Computed values

r2SCAN gives wurtzite AlN co-doped with In (4.17% of cation sites) and Y (4.17% of cation sites) (stress-free, one quasi-random Al44In2Y2N48 cell) (remark: the same calculation in r2SCAN+rVV10 missed its lab check) a squared thickness-mode coupling factor k_t² of 7.0 %.
LAK + Boltzmann transport with a constant mean free path predicts that Cu3Al in Pmmn (r2SCAN structure, axes a < c < b) (remark: not checked against measurements) has a transverse orbital magnetoresistance ratio averaged over three axes for field times mean free path of 100 T nm of 1.8 %, a transverse orbital magnetoresistance ratio averaged over three axes for field times mean free path of 1000 T nm of 35 %, a longitudinal Lorentz-force magnetoresistance Δρ/ρ_0 (three-axis mean, B × mean free path = 100 T nm) of 0.84 % and a longitudinal Lorentz-force magnetoresistance Δρ/ρ_0 (three-axis mean, B × mean free path = 1000 T nm) of 15 %.
HSE06-D3(BJ)//r2SCAN+rVV10 predicts that the reaction O-H* + Hf(NMe2)4 → O-Hf(NMe2)3* + HNMe2 (Hf(NMe2)4 = tetrakis(dimethylamido)hafnium) at a full inhibitor layer of (dimethylamino)trimethylsilane (bound by SiMe3(NMe2) + H* → SiC3H9* + C2H7N; 3.4 per nm²), less one molecule per cell, on a-TiO2 slab with 4.1 surface OH per nm² (1.46 nm² cell) (remark: not checked against measurements; one patch of a glass that a learned potential made) has a transition-state energy relative to the separated reactants of -0.91 eV, an activation energy from the adsorbed state of 0.06 eV, a ΔE_TS = E_TS(with inhibitor) − E_TS(without inhibitor), best site on each surface of 1.42 eV, an energy change of reaction from isolated reactants to adsorbed products of -2.12 eV and a net reaction energy with reactants and products at infinite separation of -1.50 eV.
ωB97M-V//ωB97X-D3(BJ) predicts that the gas-phase dissociative ionization e⁻ + InH(NMe3) → In(NMe3) + H⁺ + 2 e⁻ (remark: not checked against measurements) has a 0 K thermochemical limit for the reaction of 16.12 eV.
r2SCAN molecular dynamics predicts that the recoil ejection of O from the surface of bare rutile SnO2(110) (kick along the outward normal to the O atom, which has 2 O-Sn bonds to the surface and is outermost, 1.29 nm² cell at 0 K, one trajectory after a recoil of 6.169 eV) has a maximum attractive force on the departing O atom of 5.26 eV/Å, a vertical rise Δz of O at maximum force of 0.71 Å, a trajectory angle to the surface normal upon detachment of the oxygen of 0 degrees, a lateral kinetic energy of the O atom as it clears the surface of 0.00 eV, a lattice kinetic energy as the departing O atom clears the slab of 0.43 eV and a maximum atomic displacement in the slab as the O atom clears the surface of 0.20 Å.
r2SCAN with HSE06 band edges predicts that vanadium at the silicon position in 3C-SiC in F-43m (with the pure elements as reservoirs) (remark: not checked against measurements) has an energy of defect formation with the Fermi level at the gap centre of 1.63 eV and a thermodynamically stable charge state at E_F = E_VBM + E_g/2 of 1 e.
ωB97M-V//ωB97X-D3(BJ) gives the gas-phase metathesis of SnCl4 with SiH3N(CH3)2 to form Sn(N(CH3)2)Cl3 and SiH3Cl (remark: not checked against measurements) an enthalpy of the singlet transition state relative to the separated reactants at 298 K of 27.6 kJ mol⁻¹.
HSE06 on r2SCAN geometries gives an H atom (of a hydroxyl; nearest O at 0.969 and 2.30 Å; its O has Zn at 1.95 Å (which has 5 O), Ga at 1.96 Å (5 O)) at interstitial H (charge -1; as a hydroxyl; nearest metals Zn at 2.4 Å, Ga at 2.4 Å, Ga at 2.9 Å, Ga at 3.1 Å and Ga at 3.6 Å) in amorphous gallium zinc oxide with an atomic Ga:Zn ratio of 5:1 (remark: such values missed their lab check, which had only other elements; a learned potential made the glass; metals trap two of the electrons, and in HSE06 such forms are almost never as stable as charge +1; includes a lasting rearrangement of the glass) a NQCC C_Q for ²H of 0.287 MHz and a η_Q of 0.09.
LC-ωPBE-D3(BJ)/SMD//B3LYP-D4 gives the aqueous cleavage of the Ti-O bond of Ti(OH)2F-OTi(OH)3 (a cluster model of TiO2) by HF (3 further explicit waters, etchant at 1 mol/L, a path on which the metal first binds the new group) (remark: this method missed its lab check; the change with temperature is unreliable; the metal has fewer neighbors than in many solids, so may react far more easily than its film; the metal may hold too few waters; ωB97M-V's barriers on metals are below measured ones; forms with a further bridge, which can be much lower, were left out) a log10 of the per-bond transition state theory rate in s⁻¹ at 80 °C in 1 M etchant of 6.6.
scalar-relativistic CCSD(T) gives a pair of neutral Cl and Ba atoms in vacuum (lowest electronic state found, classical scattering by the repulsive part of the potential, by centre-of-mass energy) (remark: not checked against measurements) a transport cross section at 100 eV of 4.97 Å², a transport cross section at 300 eV of 2.93 Å², a transport cross section at 1000 eV of 1.42 Å² and a transport cross section at 3000 eV of 0.683 Å².
G₀W₀@r2SCAN + r2SCAN relaxation energies gives Cu on Ba's site in rhombohedral BaTiO3 in R3m (remark: less sure for a partly filled d or f shell; the host's gap is unsure; not converged with the cell's size; not checked against measurements) a (+/0) CTL above the VBM of 1.34 eV.
r2SCAN+rVV10 gives an F atom (bonded to C; F-C 1.39 Å) of intact adsorbed hexafluorobutadiene on bare amorphous InGaZnO4 (coverage 0.86 per nm²) (remark: one small patch, and a learned potential made the glass; a bond of the surface opens) a perpendicular height above the outermost heavy atom of the adsorbate-free substrate of 0.8 Å.
transition-state theory on r2SCAN+rVV10 predicts that the reaction N-H* + Ru(dmpd)2 → N-Ru(dmpd)* + Hdmpd (Ru(dmpd)2 = bis(2,4-dimethylpentadienyl)ruthenium) on amorphous Si3N4 with 4.3 NH2 and 4.3 NH per nm² (1.16 nm² cell, gas at 10 Pa) (remark: not checked against measurements; its edge-sharing tetrahedra may be unusually reactive; one patch of a glass that a learned potential made; the slab has a lower form) has a −k_B d ln k_des/d(1/T) of the gaseous product at 250 °C of 1.36 eV, a log10 of the pre-exponential factor for product desorption in s⁻¹ at 250 °C of 20.3 and a base-10 logarithm of the product desorption rate constant in s⁻¹ at 250 °C of 7.2.
B2GP-PLYP-D3(BJ)//ωB97X-D3(BJ) predicts that the reaction Pd(CO)(g) + e⁻ → Pd(g) + CO⁺(g) + 2e⁻ (remark: not checked against measurements) has a 0 K thermochemical limit for the reaction of 16.00 eV.
RPBE//r2SCAN+rVV10 gives the reaction Zn* + 2 F* + Hdmae(g) → Zn vacancy + ZnF(dmae)(g) + HF(g) (dmae = 2-dimethylaminoethoxide) at a top Zn atom (originally bonded to 4 F and 1 O) on fluorinated wurtzite ZnO(10-10), with 11.9 F per nm² (1.34 nm² cell) (remark: r2SCAN+rVV10 missed its lab check on which materials etch; the surface is metastable, as it has a lower form) a total reaction energy per atom removed of 1.37 eV.
PBE0-D3(BJ)//ωB97X-D3(BJ) predicts that dissociative electron attachment to gas-phase WFCl yielding F⁻ and WCl (remark: not checked against measurements; includes a large, rough spin-orbit shift; a ground state's spin is unsure) has a 0 K thermochemical limit for the reaction of 2.42 eV.
LDA on r2SCAN+rVV10 geometries predicts that a free-standing (100) film of 6 cation layers cut from monoclinic (P21/c) Hf0.5Zr0.5O2 (Hf and Zr in alternate planes, with 2 × (O replaced by 2 F) on each face per 27 Å² cell) (remark: not checked against measurements) has a γ_surf (mean of both faces, relative to the crystal and free HF and H2O at 0 K) of -0.86 J m⁻², an excess energy over the bulk monoclinic (P21/c) polymorph and free HF and H2O molecules at 0 K of -245.4 meV per cation, a ΔE per O → 2 F exchange vs. the bare slab (HF in, H2O out, negative if favorable) of -2.378 eV and a size of the vacuum-level shift from one face to the other of 0.00 eV.
ωB97X-D3(BJ) predicts that the MoOF4···SiCl2 reactant complex on the gas-phase insertion pathway to MoO(SiCl2F)F3 (singlet) has a Mo–F separation for the bond that undergoes scission in the reaction of 2.02 Å, a Mayer bond order (MBO) of the Mo–F bond cleaved during the reaction of 0.44, a r(Mo–Si) for the bond made in the reaction of 3.36 Å, a Mo-Si Mayer bond order (bond formed by the reaction) of 0.04, a r(Si–F) for the bond made in the reaction of 1.92 Å and a Si-F Mayer bond order (bond formed by the reaction) of 0.45.
PBEsol + Boltzmann transport with a constant mean free path predicts that tetragonal YCoGa5 in P4/mmm (r2SCAN structure) (remark: the same calculation in r2SCAN missed its lab check; the mean Hall coefficient's sign depends on the scattering that is assumed) has an ordinary Hall coefficient for B ∥ a and ω_cτ ≪ 1 at 295 K (R_H < 0 for electrons) of 2.58 ×10⁻¹⁰ m³/C, an initial slope dρ_H/dB of the ordinary Hall resistivity at 295 K for B ∥ c (negative if electron-like) of -1.85 ×10⁻¹⁰ m³/C and an ordinary Hall effect (OHE) coefficient averaged over orientations at 295 K (weak field, negative for electrons) of 1.10 ×10⁻¹⁰ m³/C.
r2SCAN-D4//ωB97X-D3(BJ) predicts that the dissociative attachment process e + ZrH2Cl → Cl + ZrH2⁻ in the gas phase (remark: not checked against measurements; a structure keeps a stray imaginary mode) has a 0 K thermochemical limit for the reaction of 4.66 eV.
RPBE//rev-vdW-DF2 predicts that Ru(CO) on CsCl-structured RuSi(110), mixed Ru/Si termination (remark: the same calculation in rev-vdW-DF2 missed its lab check) has an energy of formation from Ru(s), CH4(g), H2O(g) and H2(g) of 2.67 eV.
r2SCAN+rVV10 gives the SrNbO3(001)/wz-AlN(0001)/SrNbO3(001) heterostructure in short circuit with SrO electrode termination at both interfaces (8 cation planes thick, cubic perovskite SrNbO3 strained to fit the film, abrupt single-domain model, planes counted from the interface that the polarization points away from) (remark: not checked against measurements; the electrode is strained by up to 5.7%; an electrode reconstructed) a polar cation–anion off-centring along the film normal in cation layer 7 of 0.54 Å and a polar cation–anion off-centring along the film normal in cation layer 8 of 0.49 Å.
r2SCAN predicts that monoclinic (P21/c) HfO2 with N on 1.56% of the anion sites and F on 1.56% of the anion sites (stress-free, Hf32O62NF cell) (remark: not checked against measurements) has a tr(ε_∞)/3 of 4.56.
RPBE//rev-vdW-DF2 predicts that CH2CHO on Ir(111) (remark: the same calculation in rev-vdW-DF2 missed its lab check) has a formation energy relative to CH4(g), H2O(g) and H2(g) of 3.04 eV.
rev-vdW-DF2 predicts that the net reaction RhH(CO)4(g) + 2O2(g) = Rh(s) + 4CO2(g) + (1/2)H2(g) (remark: this method missed its lab check, putting depositions too far uphill) has a ΔE_el for the reaction of -10.49 eV, a Δ_rG at 200 °C, p_i = 1 bar for every gas of -10.83 eV, a Δ_rG at 300 °C, p_i = 1 bar for every gas of -10.92 eV and a Δ_rG at 400 °C, p_i = 1 bar for every gas of -11.01 eV.
PBEsol predicts that the titanium–vacancy pair (TiAu–VAu) in cubic Au in Fm-3m (in the lowest form on its migration path) (remark: this method missed its lab check) has a minimum principal component of the elastic dipole tensor (positive = expansive) of -9.6 eV, a middle principal value of the elastic dipole tensor P_ij (positive = expands the crystal) of -9.3 eV and an elastic dipole tensor, max. principal value (> 0 for expansion) of -9.3 eV.
HSE06 on r2SCAN geometries gives an O atom (bonded to 3 In and 1 Zn; 2.50 Å from the defect) at an O vacancy (charge +2; the missing O was bonded to 4 In; nearest metals In at 2.1 Å, In at 2.3 Å, In at 2.6 Å, In at 2.7 Å and Zn at 3.0 Å) in amorphous indium zinc oxide with an atomic In:Zn ratio of 1:1 (remark: such values missed their lab check; a learned potential made the glass; includes a lasting rearrangement of the glass) a ¹⁷O NMR quadrupolar coupling parameter C_Q of 2.70 MHz.
r2SCAN predicts that an O atom (bonded to 1 In and 3 Zn; 2.95 Å from the defect) at an O vacancy (charge 0; the missing O was bonded to 2 In and 2 Zn; nearest metals In at 1.7 Å, Zn at 2.2 Å, In at 2.4 Å, Zn at 2.6 Å and Zn at 3.3 Å) in amorphous indium zinc oxide with an atomic In:Zn ratio of 2:1 (remark: such values missed their lab check; a learned potential made the glass; the sign means little, as η is near 1) has a ¹⁷O NMR quadrupolar coupling parameter C_Q of -0.82 MHz and a η_Q of 0.93.
r2SCAN+rVV10 with PBEsol's Born charges and ε∞ predicts that SrTiO3 perovskite (1 Ti_Sr + 1 Sr vacancy per 4 f.u.) (lowest arrangement found, stress-free, space group P1, pseudocubic axes a ≤ b ≤ c, single domain at 0 K and fixed strain) (remark: this method missed its lab check; omits the quantum motion that keeps real SrTiO3 non-polar) has a ⟨ε_s⟩ of 24.4, a static dielectric constant along a of 26.0, a static ε_r along b of 31.3 and a static relative permittivity along the c axis of 15.8.
HSE06 gives tetragonal LuPt2Si2 in I4/mmm (remark: not checked against measurements; the lattice has imaginary phonons at 295 K in one or more functionals) a Fermi surface area (both spin channels included) of 27.0 Å⁻², a Fermi velocity averaged over the Fermi surface of 6.90 ×10⁵ m/s and an electronic density of states at the Fermi energy, N(E_F) of 0.458 states/(eV atom).
PBEsol ΔSCF on r2SCAN+rVV10 geometries predicts that a surface Al atom (bonded to 4 O, and to F of the adsorbate; 1.5 Å below the adsorbate-free surface's top heavy atom) beside reacted SF4 (split into F2OS (with O from the slab, with no bond to the surface), HF (with H from the slab, with no bond to the surface) and F (on Al)) on amorphous Al2O3 with 7.2 OH per nm² (coverage 0.90 per nm²) (remark: its lab check passed, but had no case like this; one small patch, and a learned potential made the glass; the surface is metastable, as it has a lower form; other products may be lower) has an E_B(Al 2p3/2) − E_B(substrate Al 2p3/2) of 0.62 eV.
r2SCAN+rVV10 gives cerium-doped tetragonal-phase ZrO2 (P42/nmc), doping level 12.5% of cation sites (clamped to the polar phase's (001) plane at +2% biaxial strain, in its own lowest orientation, one quasi-random Zr28Ce4O64 cell) (remark: the tetragonal cell is distorted, and is tetragonal only on average) a cell volume normalized per cation site of 36.14 Å^3 and a σ_∥ (mean in-plane stress, tensile positive) of 1.5 GPa.